At the r²SCAN level, RhAl2 in Fd-3m shows a bulk modulus B of 142 GPa.
According to r²SCAN, GeMgMn in P4/nmm, tetragonal has a bulk modulus B of 68 GPa.
At the r²SCAN level, TiRu4Al3 in I4/mmm shows a bulk modulus B of 224 GPa.
At the r²SCAN level, MnN<sub>3</sub>Sr<sub>3</sub> in Cmcm, orthorhombic shows a bulk modulus B of 78 GPa.